First-principles data

According to B2GP-PLYP-D3(BJ)//ωB97X-D3(BJ), the gas-phase electron-impact dissociative ionization CoHF + e⁻ → F⁺ + CoH + 2e⁻ (remark: not checked against measurements; spin-contaminated; an electronic state is unsure) has a minimum energy thermochemically required for the reaction at 0 K of 22.87 eV.